crystal & symmetry & case & method & remark & result & observed \\
\hline
LiNbO3-type MgTiO3 & R3c & +0.75% uniaxial strain along [1-100] & LDA & - & directional harmonic mean hole mass ⟨1/m$_h$*⟩⁻¹ 1.836 m_0 & - \\
BaLi$_2$SiO$_4$ & #121 & -1% biaxial strain in the (100) plane & evGW@r2SCAN & - & calculated E$_g$^dir 7.968 eV; optical transition energy (median) 14.36 eV & - \\
Sr3Ga3Ge2TaO14 & P321 & - & WC & doubtful: it includes the strain energy of another functional's geometry & formation energy from the elements -2.45 eV per atom & - \\
SeOCl2 & P21/m & at 2 GPa & HSEsol & - & calculated E$_g$^dir 4.105 eV; optical transition energy (median) 6.876 eV & - \\
wolframite-type WMgO$_4$ & - & -0.5% uniaxial strain along [010] & HSE06 & - & calculated E$_g$ 4.89 eV & unstrained WMgO4 (wolframite, P2/c): band gap = 4.06 eV (direct, optical absorption) \\
CuS & #186 & - & WC & - & N(E) within ~0.2 eV of E$_F$ 0.773 states/eV per atom; Fermi velocity averaged over the Fermi surface 4.327 10⁵ m/s & - \\
SnCo$_4$Sc$_5$ & #123 & - & PET-OMat-S (machine-learned potential) & - & G$_H$ 45.11 GPa; Young's modulus (Voigt–Reuss–Hill average) 116.8 GPa; elastic stiffness coefficient c$_{11}$ 172.4 GPa; elastic stiffness coefficient c$_{12}$ 48.73 GPa; elastic stiffness coefficient c$_{13}$ 64.22 GPa; elastic stiffness coefficient c$_{33}$ 152.4 GPa & - \\
Sn2TiS4Se2 & P3m1 & - & rev-vdW-DF2 & - & formation energy from the elements -0.72 eV per atom & - \\